Calculated properties

We ran r2SCAN+rVV10 on Al<sub>7</sub>BN<sub>8</sub> (space group Cm) and found that its shear modulus is 138 GPa and its Young's modulus is 344 GPa.

When Ba<sub>2</sub>CaZrH<sub>2</sub>O<sub>4</sub> (space group P4/mmm) is calculated with r2SCAN meta-GGA, the volume is 16 Å³/atom.